With r2SCAN+rVV10, we obtain for Y2CuTe in Cmcm, no. 63 a volume of 25 Å³ per atom.